Calculated properties

| formula | space group | system | method | remark | E<sub>surf</sub> [J/m^2] |
|---|---|---|---|---|---|
| tetragonal CaLaZn (110) | I4mm | 7.6 Å film | HSE | doubtful: it includes the strain energy of another functional's geometry | 0.66 |